First-principles data

Compound, Symmetry, Method, Remark, Magnetic moment per atom [μB/atom]
CsRbO, Pmmn, r2SCAN+rVV10, -, 0.00
GdCoGa, Pnma, r²SCAN, -, 2.13
Ti3In, Pmmn, r²SCAN, -, 0.00
NiFe3V2O8, C2/m, r²SCAN, -, 0.57
Ti4Co4Si7, I4/mmm, r²SCAN, -, 0.00
TcCo2RuP2, Pmn2_1, r²SCAN, -, 0.51
Hf9Re4Cu, P6_3/mmc, r²SCAN, -, 0.00
Ba2PbI6, P-62m, r2SCAN+rVV10, -, 0.00
TaOF3, P-4, r2SCAN+rVV10, -, 0.00
ordered RbI1.5Br1.5, Pmc2_1, r2SCAN+rVV10, -, 0.00
Na4CuNi3O8, C2/m, r2SCAN+U, the magnetic order is undecided, 0.06
PdAuF5, Cm, r²SCAN, -, 0.00
PdSiBr7, P-1, r2SCAN+rVV10, the magnetic order is undecided, 0.11
Rb2SnO3, Cmcm, r2SCAN+rVV10, -, 0.00
BiTeI, P3m1, vdW-DF-cx, -, 0.00
PdI4Cl2, I4_1md, GGA-PBE, -, 0.00
Pb2MnF6, Cmce, r2SCAN+U, -, 0.00
BaSr2Ti2N5, I4/mmm, r²SCAN, -, 0.09
Lu2BiO2, I4/mmm, r²SCAN, -, 0.00
Ba6Au2Pb, Immm, r²SCAN, -, 0.00
Li4CrReO6, C2, r2SCAN+rVV10, -, 0.00
AuHg8, R-3m, r²SCAN, -, 0.00
LiBaMnO3, Immm, r2SCAN+U, -, 0.67
Re3Si4As3, Im-3m, GGA-PBE, -, 0.00